Computed values

trigonal YScAlN3 in P3m1, trigonal; B3LYP; calculated bandgap: 1.80 eV